Relaxed structures from a DFT study of interstitial H in amorphous In-W-Zn oxide (In:W:Zn = 3:1:2)

They can include metastable forms and reference structures, such as a clean host or a free molecule. Learned potentials proposed many of the starting structures, and made any amorphous part.

A periodic cell (HIn30O95W10Zn20, charge +1), relaxed in HSE06:
156
Lattice="12.5605 0 0 0 12.5605 0 0 0 12.5605" pbc="T T T"
Zn 4.787 4.877 0.092
In 4.506 10.961 0.239
O 11.448 7.282 0.267
O 4.727 0.958 0.538
In 1.585 4.756 0.468
O 6.496 11.767 0.616
Zn 2.679 8.118 0.686
O 0.971 9.298 0.695
O 12.151 0.282 0.946
In 10.854 4.703 0.851
In 8.091 2.927 1.019
O 6.593 4.445 0.952
O 9.823 11.77 1.246
O 2.142 6.518 1.437
Zn 5.759 7.884 1.381
W 11.871 8.6 1.401
O 3.543 4.223 1.455
O 7.604 7.314 1.456
O 4.178 9.155 1.47
In 3.216 2.107 1.564
In 1.304 11.419 1.672
O 10.192 2.868 1.842
O 7.593 1.115 1.884
W 5.987 0.273 2.066
O 0.321 4.119 2.071
O 10.192 8.954 2.052
O 9.92 5.661 2.414
O 2.155 0.542 2.482
Zn 11.173 1.27 2.47
O 4.753 11.47 2.472
O 12.196 10.433 2.569
O 5.193 6.529 2.713
O 12.437 7.572 2.675
O 5.045 1.764 2.788
In 6.489 4.919 3.021
In 3.285 5.827 3.003
In 8.936 7.518 3.029
O 7.817 3.341 3.212
O 2.308 10.37 3.244
In 10.113 10.824 3.23
O 5.94 9.209 3.469
W 4.039 9.744 3.545
O 2.445 2.91 3.647
In 9.784 4.028 3.669
O 10.084 0.31 3.831
O 12.505 2.071 3.769
W 0.698 3.742 3.801
O 6.793 12.362 3.791
O 1.572 5.421 4.09
O 3.587 8.132 4.093
O 8.69 9.522 4.164
In 8.229 1.349 4.318
O 7.537 6.289 4.301
Zn 5.891 7.476 4.339
O 4.727 4.586 4.358
Zn 7.042 10.511 4.433
In 1.807 0.899 4.491
O 11.705 4.562 4.458
In 4.456 2.573 4.562
In 12.259 6.637 4.577
In 0.538 10.243 4.641
O 10.204 7.172 4.823
O 4.364 10.657 5.026
O 0.711 8.309 5.138
O 11.031 10.521 5.169
O 0.422 12.232 5.207
O 9.499 2.784 5.262
O 6.366 2.377 5.528
O 3.574 1.103 5.641
Zn 11.058 12.499 5.749
O 1.184 3.423 5.845
Zn 8.703 6.227 5.865
In 9.884 8.978 6.001
O 8.574 0.198 6.166
Zn 4.566 5.152 6.186
Zn 4.699 12.099 6.243
O 5.406 7.067 6.282
O 6.829 10.618 6.462
O 0.187 5.908 6.648
H 6.213 6.627 6.586
O 2.015 10.344 6.559
O 2.806 5.518 6.845
O 8.238 7.851 6.855
Zn 0.787 8 6.969
In 10.122 3.051 7.197
O 6.255 0.46 7.319
O 5.826 4.245 7.323
W 1.35 4.512 7.284
O 9.502 5.152 7.263
W 6.413 2.296 7.357
O 11.345 8.171 7.367
O 9.463 10.635 7.396
O 10.944 1.024 7.517
W 8.062 11.672 7.496
In 6.628 8.785 7.633
Zn 11.137 6.27 7.744
Zn 3.724 7.511 7.75
O 1.514 0.514 7.792
O 12.086 3.56 7.825
O 8.016 2.614 7.928
W 1.743 11.278 8.009
O 3.79 11.979 7.952
O 2.42 3.241 8.24
Zn 3.344 1.367 8.324
Zn 0.095 1.699 8.27
O 1.994 7.936 8.343
O 4.768 9.046 8.409
O 0.07 10.842 8.428
O 5.193 2.329 8.757
Zn 11.615 9.283 8.901
O 7.316 10.293 8.986
O 8.357 0.058 9.059
O 0.893 5.171 9.073
Zn 8.824 5.553 9.058
O 4.35 6.357 9.246
Zn 10.093 0.908 9.329
In 5.48 4.673 9.38
In 4.811 10.903 9.421
O 10.044 2.877 9.609
O 10.658 5.907 9.646
O 9.795 9.263 9.577
O 2.462 10.716 9.622
O 6.941 7.886 9.703
In 11.787 4.038 10.022
O 7.419 4.913 10.134
In 1.672 6.867 10.075
O 0.471 2.246 10.158
O 3.139 1.339 10.333
In 2.429 3.378 10.403
O 0.011 8.336 10.365
W 8.256 9.037 10.367
O 5.768 12.403 10.476
In 4.824 7.882 10.589
Zn 8.474 3.27 10.664
O 4.672 3.692 11.041
Zn 10.938 7.307 10.97
In 5.149 1.667 11.12
O 9.953 0.031 11.193
O 2.443 5.27 11.229
O 5.078 9.834 11.194
In 1.289 9.91 11.189
O 8.874 7.568 11.348
O 2.74 8.245 11.285
O 0.085 11.745 11.27
In 7.669 12.343 11.286
In 1.423 0.768 11.472
O 7.449 1.907 11.636
O 8.092 10.296 11.594
O 12.244 4.679 11.961
O 5.55 6.692 12.179
O 9.062 4.408 12.291
In 7.639 6.046 12.341
O 11.166 10.002 12.403
O 1.947 2.538 12.506
O 2.479 11.507 12.465
W 10.989 11.768 12.463

A periodic cell (HIn30O95W10Zn20, charge +1), relaxed in r2SCAN:
156
Lattice="12.5605 0 0 0 12.5605 0 0 0 12.5605" pbc="T T T"
Zn 4.796 4.931 0.069
In 4.531 11.02 0.197
O 11.424 7.262 0.283
O 4.728 0.955 0.543
In 1.583 4.792 0.469
Zn 2.71 8.124 0.664
O 0.981 9.296 0.707
O 6.533 11.779 0.669
In 10.84 4.755 0.807
O 12.16 0.302 0.893
In 8.064 2.951 1.018
O 6.605 4.513 0.975
O 9.829 11.786 1.232
O 3.57 4.272 1.449
O 2.12 6.56 1.446
W 11.866 8.605 1.407
O 7.59 7.517 1.532
Zn 5.749 8.018 1.468
O 4.144 9.218 1.464
In 3.232 2.146 1.561
In 1.299 11.43 1.669
O 10.167 2.892 1.783
O 7.605 1.144 1.969
O 0.261 4.188 2.038
W 5.978 0.278 2.124
O 10.183 8.97 2.074
Zn 11.136 1.272 2.413
O 9.807 5.675 2.352
O 2.151 0.569 2.462
O 4.715 11.495 2.497
O 12.189 10.447 2.573
O 5.206 6.597 2.734
O 12.432 7.569 2.687
O 5.036 1.781 2.828
In 3.285 5.896 3.023
In 6.465 4.957 3.058
In 8.923 7.559 3.104
O 7.802 3.385 3.227
In 10.101 10.822 3.242
O 2.284 10.45 3.299
O 5.912 9.202 3.46
W 4.007 9.767 3.541
O 2.433 2.945 3.604
O 12.483 2.077 3.678
In 9.768 4.042 3.658
O 10.088 0.309 3.805
W 0.673 3.756 3.767
O 6.784 12.302 3.821
O 3.499 8.136 4.019
O 1.55 5.438 4.08
O 8.685 9.493 4.243
In 8.217 1.332 4.296
O 4.727 4.646 4.37
O 7.506 6.342 4.35
In 1.77 0.929 4.475
O 11.678 4.564 4.462
Zn 5.816 7.509 4.458
Zn 7.015 10.462 4.468
In 4.414 2.648 4.605
In 12.278 6.639 4.589
In 0.533 10.276 4.673
O 10.214 7.143 4.835
O 4.39 10.621 5.063
O 9.533 2.722 5.223
O 0.713 8.325 5.151
O 11.022 10.519 5.189
O 0.384 12.277 5.24
O 6.373 2.262 5.453
O 3.542 1.126 5.646
Zn 11.013 12.507 5.748
O 1.176 3.364 5.81
Zn 8.678 6.146 5.854
In 9.939 8.928 6.049
O 8.608 0.061 6.137
Zn 4.78 5.392 6.17
Zn 4.611 12.101 6.217
O 5.298 7.269 6.34
O 2.038 10.383 6.52
O 6.903 10.407 6.499
O 0.229 5.883 6.653
O 2.863 5.426 6.758
Zn 0.814 7.965 6.971
O 8.454 7.663 7.115
O 6.23 0.319 7.24
In 10.12 3.046 7.177
O 5.687 4.052 7.216
W 1.413 4.473 7.244
O 9.495 5.102 7.227
W 6.376 2.158 7.293
O 11.394 8.107 7.39
O 10.916 0.992 7.511
O 9.537 10.556 7.462
W 8.084 11.542 7.476
Zn 3.77 7.602 7.6
In 6.623 8.511 7.6
Zn 11.132 6.179 7.694
O 1.49 0.513 7.838
O 8.002 2.503 7.823
O 12.094 3.542 7.821
W 1.735 11.271 8.009
O 3.787 11.979 7.963
O 2.482 3.21 8.243
Zn 0.045 1.673 8.297
O 2.069 7.96 8.293
Zn 3.33 1.351 8.36
O 0.067 10.786 8.417
O 4.843 8.985 8.571
H 7.724 4.157 8.654
O 5.227 2.207 8.781
Zn 8.672 6.287 8.868
Zn 11.69 9.197 8.922
O 7.391 10.09 9.016
O 8.294 12.523 9.042
O 0.959 5.129 9.075
In 5.285 4.569 9.239
O 4.288 6.34 9.193
Zn 10.028 0.855 9.289
In 4.794 10.876 9.445
O 7.484 4.656 9.459
O 10.031 2.816 9.573
O 10.559 5.964 9.592
O 7.186 7.611 9.587
O 2.479 10.693 9.62
O 9.932 9.305 9.715
In 11.729 4.071 9.962
In 1.795 6.843 10.02
O 0.434 2.247 10.171
O 3.123 1.35 10.366
In 2.349 3.384 10.41
O 0.085 8.271 10.375
W 8.33 9.048 10.365
In 4.877 7.856 10.553
O 5.747 12.355 10.55
Zn 8.532 3.305 10.653
O 4.735 3.709 11.042
Zn 11.005 7.238 10.97
In 5.152 1.671 11.115
O 9.928 0.015 11.154
O 5.177 9.801 11.23
In 1.307 9.889 11.193
O 0.071 11.719 11.231
O 2.523 5.275 11.255
O 2.799 8.247 11.277
In 7.674 12.337 11.345
O 8.899 7.564 11.407
In 1.385 0.775 11.507
O 7.468 1.937 11.636
O 8.125 10.284 11.622
O 12.23 4.742 11.893
O 9.002 4.484 12.205
O 5.618 6.71 12.167
O 11.163 9.979 12.4
O 2.472 11.514 12.446
W 10.985 11.754 12.424
O 1.915 2.579 12.524
In 7.7 6.18 12.544

A periodic cell (HIn30O95W10Zn20, charge +1), relaxed in HSE06:
156
Lattice="12.5605 0 0 0 12.5605 0 0 0 12.5605" pbc="T T T"
In 7.691 6.183 0.009
Zn 4.82 4.9 0.072
In 4.521 10.946 0.246
O 11.425 7.3 0.261
In 1.57 4.773 0.453
O 4.755 1.026 0.554
O 6.487 11.788 0.633
Zn 2.683 8.106 0.674
O 0.978 9.296 0.698
In 10.817 4.729 0.805
O 12.146 0.304 0.908
In 8.048 2.956 1.013
O 6.607 4.519 1.011
O 9.831 11.78 1.237
O 3.565 4.247 1.436
O 2.133 6.518 1.434
W 11.863 8.615 1.397
Zn 5.749 7.996 1.522
O 4.136 9.178 1.489
In 3.222 2.139 1.564
O 7.588 7.495 1.564
In 1.304 11.429 1.662
O 10.153 2.888 1.78
O 7.569 1.147 1.907
O 0.286 4.152 2.04
W 5.967 0.291 2.094
O 10.193 8.971 2.075
O 9.809 5.657 2.349
Zn 11.134 1.274 2.421
O 2.137 0.571 2.45
O 4.729 11.482 2.47
O 12.196 10.446 2.557
O 12.428 7.57 2.658
O 5.188 6.572 2.771
O 5.008 1.743 2.851
In 3.288 5.829 2.997
In 6.478 4.949 3.088
In 8.94 7.558 3.105
O 7.801 3.36 3.227
In 10.108 10.824 3.242
O 2.294 10.45 3.282
O 5.905 9.204 3.481
O 2.427 2.936 3.62
In 9.767 4.024 3.644
W 4.008 9.771 3.554
O 12.481 2.084 3.702
O 10.074 0.31 3.807
W 0.67 3.751 3.769
O 6.804 12.322 3.781
O 1.556 5.424 4.063
O 3.507 8.17 4.058
O 8.698 9.508 4.225
In 8.217 1.33 4.316
O 7.518 6.333 4.343
O 4.739 4.617 4.379
O 11.678 4.575 4.423
In 1.782 0.922 4.456
Zn 5.819 7.504 4.474
Zn 7.027 10.479 4.457
In 4.412 2.632 4.608
In 12.287 6.643 4.562
In 0.536 10.271 4.648
O 10.231 7.157 4.816
O 0.708 8.33 5.125
O 4.38 10.65 5.052
O 9.517 2.744 5.231
O 11.034 10.521 5.173
O 0.403 12.265 5.199
O 6.358 2.267 5.478
O 3.526 1.13 5.647
Zn 11.043 12.513 5.741
O 1.146 3.395 5.813
Zn 8.695 6.176 5.854
In 9.955 8.938 6.032
O 8.579 0.066 6.147
Zn 4.78 5.383 6.178
Zn 4.603 12.114 6.235
O 5.319 7.259 6.36
O 2.008 10.381 6.548
O 6.909 10.42 6.507
O 0.225 5.893 6.618
O 2.857 5.396 6.769
Zn 0.83 7.96 6.945
O 8.465 7.71 7.063
In 10.112 3.062 7.18
O 5.694 4.058 7.242
W 1.392 4.492 7.242
O 9.494 5.118 7.238
O 6.224 0.335 7.255
W 6.37 2.162 7.306
O 11.411 8.123 7.375
O 9.549 10.573 7.449
O 10.919 1.017 7.5
W 8.096 11.537 7.478
Zn 3.808 7.618 7.627
In 6.648 8.521 7.604
Zn 11.147 6.194 7.698
O 1.486 0.51 7.831
O 7.987 2.51 7.835
O 12.074 3.563 7.822
W 1.742 11.28 8.023
O 3.771 11.966 7.978
Zn 0.054 1.7 8.285
O 2.421 3.217 8.254
O 2.086 7.937 8.273
Zn 3.315 1.358 8.357
O 0.082 10.821 8.453
O 4.882 8.992 8.601
H 7.707 4.135 8.669
O 5.199 2.212 8.763
Zn 8.683 6.261 8.872
Zn 11.704 9.217 8.901
O 0.913 5.178 9.039
O 7.433 10.075 9.005
O 8.309 12.514 9.036
O 4.317 6.345 9.218
Zn 10.03 0.868 9.286
In 5.296 4.576 9.252
O 7.479 4.64 9.469
O 7.244 7.607 9.547
In 4.769 10.876 9.471
O 10.04 2.828 9.581
O 10.566 5.976 9.601
O 2.477 10.688 9.632
O 9.954 9.254 9.735
In 11.732 4.082 9.961
In 1.793 6.851 10.004
O 0.433 2.257 10.173
O 3.114 1.346 10.368
In 2.343 3.363 10.407
O 0.111 8.291 10.358
W 8.347 9.04 10.363
O 5.76 12.375 10.497
In 4.865 7.856 10.578
Zn 8.534 3.301 10.66
Zn 11.017 7.277 10.948
O 4.736 3.696 11.03
In 5.141 1.657 11.111
O 9.942 0.013 11.17
O 2.464 5.249 11.222
O 5.162 9.799 11.24
In 1.314 9.889 11.199
O 2.797 8.229 11.281
O 0.093 11.726 11.275
In 7.66 12.341 11.33
O 8.846 7.584 11.441
In 1.384 0.78 11.504
O 7.47 1.93 11.63
O 8.128 10.301 11.584
O 12.204 4.715 11.91
O 8.976 4.486 12.223
O 5.627 6.694 12.16
O 11.168 9.998 12.408
W 10.984 11.764 12.442
O 1.918 2.562 12.521
O 2.498 11.503 12.465

A periodic cell (HIn30O95W10Zn20, charge -1), relaxed in r2SCAN:
156
Lattice="12.5605 0 0 0 12.5605 0 0 0 12.5605" pbc="T T T"
Zn 4.736 5.004 0.071
In 4.551 11.267 0.07
O 11.472 7.328 0.245
O 4.747 1.033 0.516
In 1.552 4.807 0.494
Zn 2.668 8.131 0.635
O 0.986 9.373 0.731
O 6.576 11.839 0.675
In 10.845 4.745 0.869
O 12.071 0.331 1.003
O 6.53 4.474 0.988
In 8.076 2.996 1.062
O 9.732 11.734 1.242
O 7.628 7.306 1.436
W 11.849 8.654 1.401
O 4.099 9.277 1.382
O 3.55 4.323 1.493
O 2.09 6.59 1.455
Zn 5.794 7.908 1.473
In 3.286 2.203 1.579
In 1.294 11.43 1.619
O 10.176 2.912 1.867
O 7.633 1.185 1.964
O 0.305 4.168 2.099
O 10.159 8.972 2.054
W 6.027 0.307 2.169
O 2.042 0.655 2.277
O 4.685 11.541 2.389
Zn 11.09 1.31 2.518
O 9.973 5.711 2.459
O 12.164 10.49 2.577
O 12.429 7.624 2.684
O 5.167 6.513 2.793
O 5.089 1.818 2.859
In 6.385 4.864 3.126
In 3.233 5.928 3.055
In 8.881 7.511 3.055
O 5.905 9.07 3.245
In 9.991 10.816 3.237
O 7.821 3.392 3.287
W 3.98 9.738 3.312
O 2.305 10.598 3.369
O 2.448 2.962 3.642
In 9.782 4.071 3.718
O 10.017 0.302 3.828
O 12.455 2.096 3.756
W 0.716 3.767 3.844
O 3.374 8.154 3.806
O 6.817 12.244 3.77
O 1.53 5.488 4.116
O 8.589 9.458 4.174
In 1.632 0.84 4.285
O 7.493 6.313 4.343
In 8.197 1.357 4.409
O 11.703 4.579 4.508
Zn 5.806 7.492 4.453
Zn 6.858 10.375 4.471
In 12.22 6.672 4.566
In 0.455 10.287 4.645
O 4.84 4.544 4.652
In 4.428 2.505 4.765
O 10.165 7.153 4.842
O 4.686 10.424 4.872
O 0.698 8.359 5.136
O 10.932 10.504 5.148
O 3.446 0.742 5.177
O 9.604 2.722 5.249
O 0.307 12.259 5.28
O 6.441 2.044 5.567
Zn 10.944 12.5 5.79
O 1.197 3.443 5.854
Zn 8.61 6.198 5.901
In 9.834 8.937 6.02
Zn 3.979 11.699 6.037
O 8.652 0.077 6.221
O 5.256 7.329 6.306
O 2.209 10.52 6.439
Zn 4.981 5.346 6.49
O 7.097 10.402 6.477
O 0.193 5.957 6.622
O 2.863 5.522 6.814
O 4.454 2.443 6.984
Zn 0.733 7.993 6.966
O 8.382 7.734 7.091
In 10.117 3.067 7.215
W 1.402 4.592 7.276
O 9.477 5.139 7.264
H 4.095 3.226 7.445
O 11.33 8.133 7.355
W 6.442 1.902 7.457
O 9.702 10.559 7.521
O 10.955 1.036 7.565
Zn 3.734 7.698 7.589
In 6.582 8.57 7.576
W 8.217 11.497 7.571
O 6.38 0.144 7.659
O 8.067 2.513 7.702
Zn 11.119 6.234 7.714
O 1.485 0.531 7.871
O 12.076 3.616 7.854
O 3.828 12.027 7.919
W 1.699 11.282 7.982
O 2.019 8.163 8.244
O 0.016 10.768 8.194
Zn 3.293 1.336 8.342
Zn 0.081 1.761 8.294
O 2.409 3.31 8.303
O 4.801 9.161 8.433
Zn 11.575 9.268 8.868
O 0.912 5.298 9.043
Zn 8.763 5.734 9.02
O 7.355 10.225 8.98
O 5.778 2.484 9.056
In 5.496 4.9 9.145
O 8.476 12.493 9.148
O 4.085 6.564 9.329
In 5.075 11.031 9.296
Zn 10.088 0.966 9.367
O 10.008 2.92 9.619
O 10.636 5.95 9.629
O 2.373 10.81 9.596
O 9.832 9.27 9.675
O 6.911 7.862 9.756
In 11.792 4.099 10.009
In 1.87 6.955 9.961
O 0.494 2.302 10.166
O 7.413 5.05 10.174
O 3.248 1.445 10.299
O 0.03 8.387 10.316
In 2.521 3.498 10.437
W 8.255 9.022 10.408
In 4.806 8.037 10.602
O 5.764 12.48 10.618
Zn 8.448 3.39 10.655
Zn 10.999 7.324 10.941
O 4.683 3.903 10.976
In 5.271 1.876 11.141
O 5.106 9.984 11.145
In 1.227 9.973 11.185
O 9.938 0.155 11.269
O 2.409 5.382 11.287
O 2.715 8.393 11.287
O 0.048 11.837 11.257
In 1.483 0.84 11.436
O 8.897 7.557 11.375
In 7.708 12.396 11.383
O 8.074 10.296 11.626
O 7.484 1.994 11.681
O 12.222 4.706 11.963
O 5.491 6.831 12.248
O 9.049 4.451 12.317
In 7.579 6.061 12.31
O 11.195 10.043 12.409
O 2.453 11.601 12.389
O 2.011 2.629 12.481
W 10.963 11.826 12.504

A periodic cell (HIn30O95W10Zn20, charge -1), relaxed in HSE06:
156
Lattice="12.5605 0 0 0 12.5605 0 0 0 12.5605" pbc="T T T"
Zn 4.763 4.974 0.089
In 4.541 11.23 0.094
O 11.476 7.368 0.231
O 4.748 1.047 0.526
In 1.544 4.787 0.464
Zn 2.65 8.151 0.623
O 0.976 9.388 0.72
O 6.545 11.823 0.664
In 10.829 4.723 0.869
O 12.062 0.332 1.016
O 6.538 4.482 1.033
In 8.067 3.007 1.069
O 9.741 11.737 1.254
O 2.082 6.578 1.395
W 11.848 8.666 1.398
O 4.109 9.255 1.383
O 3.529 4.312 1.481
O 7.63 7.309 1.453
Zn 5.791 7.884 1.506
In 3.277 2.196 1.582
In 1.296 11.439 1.614
O 7.58 1.187 1.873
O 10.171 2.908 1.863
O 0.343 4.144 2.092
O 10.17 8.972 2.059
W 6.021 0.311 2.154
O 2.037 0.656 2.286
O 9.956 5.69 2.447
O 4.689 11.522 2.369
Zn 11.09 1.311 2.532
O 12.17 10.491 2.564
O 12.427 7.629 2.664
O 5.151 6.473 2.827
O 5.064 1.782 2.873
In 3.202 5.954 2.994
In 8.891 7.508 3.053
In 6.398 4.841 3.169
In 9.991 10.822 3.238
O 7.829 3.352 3.293
O 5.896 9.059 3.272
W 3.984 9.741 3.307
O 2.312 10.587 3.341
O 2.449 2.961 3.66
In 9.79 4.054 3.704
O 6.833 12.265 3.738
O 9.996 0.308 3.833
O 12.461 2.115 3.768
W 0.729 3.772 3.833
O 3.371 8.167 3.785
O 1.545 5.488 4.091
O 8.6 9.47 4.156
In 1.637 0.855 4.282
O 7.508 6.298 4.335
In 8.203 1.36 4.461
O 11.713 4.595 4.459
Zn 5.806 7.47 4.465
Zn 6.868 10.387 4.46
In 12.225 6.677 4.55
In 0.451 10.287 4.617
O 4.916 4.484 4.703
In 4.448 2.479 4.784
O 10.175 7.164 4.821
O 4.666 10.436 4.857
O 0.683 8.371 5.116
O 10.937 10.509 5.134
O 3.424 0.76 5.212
O 0.314 12.251 5.233
O 9.602 2.749 5.26
O 6.442 2.014 5.598
O 1.172 3.475 5.848
Zn 10.965 12.498 5.796
Zn 8.623 6.222 5.906
In 9.848 8.944 6
Zn 3.961 11.698 6.045
O 8.645 0.082 6.242
O 5.275 7.318 6.324
Zn 4.993 5.337 6.507
O 7.096 10.428 6.475
O 2.2 10.525 6.454
O 0.188 5.96 6.591
O 2.853 5.505 6.817
Zn 0.735 7.987 6.945
O 4.47 2.435 7.02
O 8.373 7.784 7.035
In 10.122 3.079 7.217
W 1.393 4.606 7.272
O 9.479 5.149 7.275
O 11.333 8.138 7.342
W 6.453 1.897 7.485
H 4.126 3.226 7.466
O 9.7 10.562 7.511
O 10.961 1.059 7.565
Zn 3.759 7.716 7.609
In 6.592 8.595 7.565
W 8.224 11.495 7.579
O 6.396 0.149 7.687
O 8.069 2.517 7.703
Zn 11.135 6.239 7.724
O 1.485 0.528 7.865
O 12.066 3.631 7.86
O 3.824 12.01 7.938
W 1.7 11.288 7.987
O 2.024 8.142 8.225
O 0.021 10.79 8.18
Zn 3.293 1.325 8.337
Zn 0.094 1.782 8.29
O 2.376 3.322 8.3
O 4.824 9.18 8.423
Zn 11.566 9.289 8.845
O 0.879 5.341 9.002
O 7.363 10.231 8.969
O 5.805 2.468 9.077
Zn 8.792 5.669 9.051
O 8.494 12.48 9.148
In 5.497 4.904 9.173
In 5.091 11.03 9.302
Zn 10.079 0.986 9.366
O 4.101 6.579 9.354
O 10.01 2.94 9.634
O 10.646 5.951 9.645
O 2.341 10.812 9.601
O 9.818 9.224 9.662
O 6.906 7.889 9.754
In 1.884 6.955 9.94
In 11.805 4.104 10.011
O 0.497 2.308 10.171
O 7.41 5.05 10.192
O 3.245 1.439 10.294
O 0.032 8.417 10.295
In 2.528 3.47 10.429
W 8.251 9.014 10.409
In 4.81 8.037 10.626
O 5.777 12.48 10.608
Zn 8.438 3.38 10.676
Zn 11.008 7.357 10.924
O 4.679 3.884 10.985
In 5.266 1.857 11.148
O 5.077 9.986 11.14
O 2.35 5.346 11.237
In 1.216 9.971 11.183
O 9.935 0.15 11.292
O 2.704 8.386 11.272
O 0.055 11.847 11.289
In 1.486 0.836 11.433
O 8.862 7.571 11.396
In 7.697 12.397 11.4
O 8.068 10.303 11.599
O 7.475 1.988 11.685
O 12.199 4.682 11.977
O 9.028 4.454 12.338
In 7.58 6.067 12.34
O 5.499 6.816 12.255
O 11.189 10.062 12.418
O 2.461 11.604 12.399
O 2.019 2.608 12.476
W 10.961 11.834 12.52

A periodic cell (HIn30O95W10Zn20, charge -1), relaxed in r2SCAN:
156
Lattice="12.5605 0 0 0 12.5605 0 0 0 12.5605" pbc="T T T"
Zn 4.741 4.931 0.09
In 4.502 11.004 0.216
O 11.482 7.25 0.28
O 4.735 0.979 0.546
In 1.559 4.768 0.486
Zn 2.7 8.107 0.665
O 0.988 9.308 0.704
O 6.505 11.755 0.658
O 12.105 0.285 0.937
O 6.567 4.487 0.944
In 10.839 4.705 0.905
In 8.073 2.958 1.071
O 9.76 11.715 1.185
Zn 5.737 7.928 1.345
O 2.094 6.551 1.45
O 7.585 7.39 1.357
W 11.887 8.594 1.406
O 4.14 9.199 1.445
O 3.532 4.261 1.472
In 3.221 2.143 1.584
In 1.278 11.447 1.672
O 7.604 1.103 1.925
O 10.151 2.89 1.908
O 10.183 8.941 2.023
W 5.968 0.291 2.106
O 0.274 4.171 2.09
O 9.849 5.675 2.427
O 2.139 0.573 2.482
Zn 11.133 1.304 2.474
O 4.68 11.513 2.466
O 12.174 10.44 2.562
O 5.134 6.599 2.659
O 12.451 7.58 2.702
O 5.036 1.789 2.832
In 6.501 5.037 3.019
In 3.256 5.881 3.037
In 8.873 7.55 3.008
O 7.736 3.34 3.22
In 10.09 10.796 3.204
O 2.262 10.441 3.273
O 5.889 9.262 3.422
W 4.006 9.79 3.528
O 2.454 2.951 3.642
O 12.513 2.061 3.713
O 10.064 0.257 3.752
W 0.665 3.751 3.824
In 9.67 4.104 3.833
O 6.737 12.343 3.831
O 3.503 8.16 4.032
O 1.543 5.446 4.117
O 7.399 6.555 4.225
O 8.663 9.526 4.151
In 8.224 1.324 4.303
O 4.77 4.686 4.397
Zn 5.726 7.555 4.416
Zn 7.017 10.487 4.446
In 1.8 0.934 4.511
O 11.689 4.554 4.516
In 4.451 2.683 4.607
In 12.243 6.647 4.604
In 0.516 10.282 4.67
O 10.208 7.194 4.804
O 4.353 10.677 5.038
O 0.714 8.328 5.147
O 9.731 2.492 5.218
H 8.606 4.694 5.231
O 11.009 10.531 5.171
O 0.374 12.286 5.228
O 6.385 2.365 5.53
O 3.587 1.144 5.644
Zn 10.968 0.004 5.704
O 1.18 3.344 5.837
Zn 8.656 6.188 5.846
In 9.898 8.95 6.002
O 8.611 0.064 6.111
Zn 4.841 5.384 6.223
Zn 4.706 12.136 6.212
O 5.239 7.292 6.323
O 2.031 10.371 6.517
O 6.848 10.485 6.459
O 0.245 5.888 6.687
O 2.887 5.4 6.762
O 8.362 7.771 6.928
Zn 0.795 7.992 6.972
In 10.137 3.06 7.169
O 6.271 0.399 7.258
W 1.427 4.472 7.263
W 6.433 2.257 7.369
O 5.829 4.184 7.36
O 9.567 5.122 7.41
O 11.379 8.135 7.373
O 9.512 10.576 7.43
O 10.927 0.994 7.542
In 6.577 8.546 7.549
W 8.066 11.568 7.474
Zn 3.737 7.599 7.583
O 1.504 0.516 7.805
Zn 11.155 6.236 7.755
O 8.065 2.532 7.912
O 12.112 3.532 7.85
O 3.8 11.994 7.931
W 1.74 11.279 7.998
O 2.49 3.182 8.234
Zn 3.368 1.361 8.335
Zn 0.063 1.668 8.29
O 2.045 7.962 8.3
O 0.068 10.805 8.41
O 4.786 9.043 8.497
O 5.255 2.243 8.808
Zn 11.63 9.245 8.905
O 7.351 10.156 8.945
O 8.315 12.538 9.042
O 1.015 5.101 9.094
Zn 8.862 5.589 9.148
O 4.245 6.358 9.203
Zn 10.028 0.884 9.3
In 5.476 4.731 9.386
In 4.827 10.912 9.408
O 9.851 9.298 9.624
O 2.472 10.73 9.619
O 10.048 2.826 9.665
O 10.741 5.9 9.69
O 6.948 7.766 9.678
In 11.796 4.017 10.028
In 1.783 6.845 10.027
O 0.494 2.229 10.162
O 7.423 4.896 10.169
O 3.168 1.334 10.346
O 0.052 8.309 10.349
W 8.252 9.008 10.299
In 2.443 3.399 10.4
In 4.83 7.908 10.521
O 5.777 12.379 10.516
Zn 8.493 3.256 10.698
O 4.677 3.713 11.04
Zn 10.979 7.301 10.99
In 5.19 1.687 11.115
O 5.095 9.847 11.203
In 1.282 9.904 11.181
O 0.074 11.745 11.236
O 9.917 12.556 11.158
O 2.497 5.289 11.285
O 8.921 7.492 11.254
O 2.753 8.267 11.276
In 7.674 12.299 11.357
In 1.439 0.768 11.471
O 8.05 10.209 11.59
O 7.445 1.892 11.663
O 12.234 4.64 11.986
O 5.508 6.707 12.137
O 9.062 4.397 12.3
In 7.621 6.054 12.287
O 11.186 9.973 12.375
W 10.973 11.747 12.435
O 1.946 2.554 12.515
O 2.458 11.538 12.456
